GGA-PBEsol run on La2FeZnO6 (R-3), at 15 GPa (remark: without LO-TO splitting) finished: highest optical phonon frequency at Γ = 768 cm⁻¹
r²SCAN run on RbBrF6 (R-3m), -1.5% biaxial strain in the (10-10) plane finished: lowest q = 0 optical phonon frequency ν_opt (minus sign if imaginary) = -42.13 cm⁻¹